Simulation summary

SrGa₂H₂ (P3̄m1), (112̄0) facet, thickness t = 4.4 Å / DFT-PBE / surface energy: 0.76 J/m2
MnCrGa₂ (Fm3̄m), (110) facet, thickness t = 8.2 Å / DFT (LDA) / mean distance to the nearest neighbour: 2.515 Å / distance between the film's outermost nuclei: 6.681 Å / shortest distance between two atoms: 2.493 Å
simple cubic germanium, neutral point defect Bᵢ, cell size N_atoms = 32 / DFT-PBE / density of states within about 0.4 eV of the Fermi level: 0.441 states/eV per atom
FeAl₆ (Cmcm), neutral point defect Bᵢ, cell size N_atoms = 28 / WC / density of states within about 0.4 eV of the Fermi level: 0.373 states/eV per atom
HfGeTe₄ (Cmc2₁), (110) facet, thickness t = 3.8 Å / DFT-PBE / electron affinity: 3.74 eV
Cs₂HF (R3̄m), (112̄0) facet, thickness t = 6.6 Å / DFT-PBE / ionization energy: 3.13 eV
V5B2Pb (I4/mcm) / DFT (LDA) / density of states within about 0.4 eV of the Fermi level: 0.653 states/eV per atom
Co₃Zn₂ (P3m1), point defect Al_{Co} (site 3 of 6), 5.56% Al substitution / DFT-PBEsol / density of states within about 0.4 eV of the Fermi level: 0.894 states/eV per atom / spin polarisation near the Fermi level: -45.46 % / net spin moment of the cell: 22.25 μB / largest spin moment on one atom: 1.526 μB
ordered Sn₀.₅Ge₀.₅S₀.₅Se₀.₅ (R3m) / PET-OMAD-S (machine-learned potential) / elastic constant C44: 37.27 GPa / Poisson's ratio (Hill average): 0.266 / longitudinal speed of sound in a polycrystal: 3.799 km/s / transverse speed of sound in a polycrystal: 2.143 km/s / elastic Debye temperature: 250.3 K
FeCo₂O₄ (Imma), point defect Mn_{Co} (4-fold site), 25% Mn substitution / DFT-PBEsol / density of states within about 0.4 eV of the Fermi level: 0.633 states/eV per atom / spin polarisation near the Fermi level: -64.54 % / net spin moment of the cell: 10 μB / largest spin moment on one atom: 3.502 μB
GeSi₂N₄ (P2₁/m), (010) facet, thickness t = 7.5 Å / HSE06@PBE / electron affinity: 4.53 eV
rutile magnesium fluoride (P4₂/mnm), neutral point defect Fᵢ, 24-atom supercell at -2.4% equibiaxial strain parallel to (001), Mg-rich growth conditions / DFT-PBEsol / defect formation energy: 6.85 eV
Cu3CdAl8 (Cmmm), neutral Al vacancy (next to 6 Al, 1 Cd and 3 Cu), 24-atom cell, from the pure elements / PET-OMat-S (machine-learned potential) / defect formation energy: 0.77 eV
ScInO3 (R-3) / DFT-PBEsol / hole mass (harmonic mean over directions): 1.776 m_e / shear modulus (Hill average): 72.46 GPa / Young's modulus (Hill average): 191.3 GPa / elastic constant C11: 301.8 GPa / elastic constant C12: 157.3 GPa
rock-salt manganese(II) oxide, (110) facet, thickness t = 4.7 Å / DFT-PBE (remark: not the ground state) / density of states within about 0.2 eV of the Fermi level: 0.600 states/eV per atom / spin polarisation near the Fermi level: 44.75 % / largest spin moment on one atom: 4.298 μB
zinc-blende aluminum phosphide (F4̄3m) / PBEsol+D3 / highest zone-centre vibration of the computed cell: 448.9 cm⁻¹
Ta2W2Mo (Fmm2), (010) surface, 4.6 Å film / DFT-r2SCAN (remark: doubtful: it includes the strain energy of another functional's geometry) / surface energy: 2.99 J/m2
InGaSeTe (Cm) / PBE+D3(BJ) / bulk modulus: 24 GPa
alpha-tungsten(VI) oxide (P4/nmm), neutral point defect Wᵢ, cell size N_atoms = 32 / DFT-PBE (remark: doubtful: the moment doesn't fit the electron count, so bands are partly filled on this k-mesh) / net spin moment of the cell: 2.128 μB / largest spin moment on one atom: 1.906 μB
Mg₃STe₂ (P3m1), (112̄0) facet, thickness t = 10.9 Å / DFT-r2SCAN / ionization energy: 5.95 eV
ThRu2 (I41/amd), neutral Ru-on-Th antisite, under +1% of biaxial strain in the (001) plane, 24-atom cell, Th-rich / DFT-PBEsol / defect formation energy: 3.01 eV
half-Heusler yttrium platinum antimonide, (110) facet, thickness t = 13.8 Å / DFT-r2SCAN / mean distance to the nearest neighbour: 2.784 Å / distance between the film's outermost nuclei: 11.90 Å / shortest distance between two atoms: 2.679 Å
SnReS₄ (P6̄m2), point defect As_{S} (next to 3 Re), 1 of 16 replaced / PBE+D3(BJ) / density of states within about 0.4 eV of the Fermi level: 0.317 states/eV per atom
titanium dioxide (anatase), (100) facet, thickness t = 3.8 Å / DFT-PBE / surface energy: 0.44 J/m2; vs lab value: TiO2 (anatase, I41/amd): mean surface energy 0.7 J/m²